First-principles data

We ran r2SCAN meta-GGA on a Ge atom occupying a Si lattice site in Ga2Ba3Si2 [C2/m, no. 12] (sublattice concentration 1/10) and found that its near-Fermi-level density of states (DOS, window half-width ≈ 0.4 eV) is 0.399 states/eV per atom.